First-principles data

formula	space group	system	functional	calculated lowest direct bandgap [eV]
arsenopyrite-type IrN2	-	uniaxial strain ε = +0.5% along [010]	HSE12s	1.763
Sc2LiNaS4	P3m1, #156	16 GPa	sX-LDA	2.914
TiLa2MgO6	R-3, #148	-	evGW0@PBEsol	6.098
C10H10F6IN2P	C2/m, #12	-	DSH+SOC	6.840